DFT results

Crystal & Symmetry & System & Functional & Eb of one added C atom [eV] & Relaxation volume of one C interstitial [Å³] & Change in total magnetic moment of the cell on adding one C atom [μ_B] \\
\hline
Fe5SiB2 & I4/mcm, no. 140 & C_i center & DFT (r2SCAN) & -2.75 & 4.1 & -1.69 \\
TiW3 & Fm-3m, no. 225 & C_i center & DFT (r2SCAN) & -0.02 & 7.6 & 0.00 \\